Computed values

formula; system; functional; remark; H − H(separated reactants) at 298 K [kJ/mol]
the reactant complex of the gas-phase protolysis Ti(OH)Br3 + H2O → Ti(OH)2Br2 + HBr; singlet; r²SCAN-D4//ωB97X-D3(BJ); not checked against measurements; -35.8